Computed values

a-SiO2 with an OH site density of 4.1 sites/nm², reaction [C2H3O2]* + WF6 → F* + [C2H3O2]WF5 at a full inhibitor layer of acetic acid (bound by AcOH + OH* → C2H3O2* + H2O; 3.4 per nm²), 1.45 nm² cell, gas at 10 Pa by transition-state theory on optB88-vdW//r²SCAN+rVV10 (remark: not checked against measurements; an unconfirmed saddle; one patch of a glass that a learned potential made; the slab has a lower form; with estimated vibrations) => Arrhenius activation energy of the surface reaction starting from the adsorbed state at 400 °C 1.35 eV, log10 of the surface reaction rate constant relative to the adsorbed state, k in s⁻¹, T = 400 °C 0.5, log kb (base 10, backward reaction, s⁻¹) at 400 °C -2.0, log10 of the fraction of impinging molecules that react at 400 °C -12.2
amorphous Si3N4 with 4.3 NH2 and 4.3 NH per nm², reaction N-H* + MoO2Cl2 → N-MoO2Cl* + HCl at a full inhibitor layer of butanoic acid (bound by nPrCOOH + NH2* → C4H7O2* + NH3; 4.3 per nm²), less one molecule per cell,, 1.16 nm² cell, gas at 10 Pa by transition-state theory on rev-vdW-DF2//r²SCAN+rVV10 (remark: not checked against measurements; its edge-sharing tetrahedra may be unusually reactive; one patch of a glass that a learned potential made; the slab has a lower form; with estimated vibrations) => Arrhenius activation energy of the surface reaction starting from the adsorbed state at 400 °C 1.37 eV, log10 of the surface reaction rate constant relative to the adsorbed state, k in s⁻¹, T = 400 °C 3.0, log kb (base 10, backward reaction, s⁻¹) at 400 °C 10.9, log10 of the fraction of impinging molecules that react at 400 °C -9.8